monoclinic KAgGe2H6 [Pm]
functional: HSE06
theoretical smallest valence-to-conduction band gap at the same k-point: 3.150 eV
isotropic shear modulus μ (Hill approximation): 3.49 GPa
Young's modulus (Voigt–Reuss–Hill average): 9.09 GPa
Poisson's ratio (Hill): 0.303
longitudinal acoustic velocity (polycrystalline average): 2.167 km/s
aggregate shear-wave velocity VS: 1.152 km/s

monoclinic Cd2SnHg3Te6 [Cm], at a pressure of 6 GPa
functional: r2SCAN
volume per atom: 26.3 Å^3/atom